ZB indium phosphide, cadmium–phosphorus complex ($\mathrm{Cd_{In}}$–$\mathrm{P_{In}}$), most stable geometry for each charge state by DFT-HSE06 (remark: a charge isn't stable at this strain) => transition level above the valence band top at a hydrostatic volume change of +1.5% (0/-1) 1.303 eV, transition level above the valence band top at +2% biaxial strain in the (001) plane in the most favourable orientation (0/-1) 1.190 eV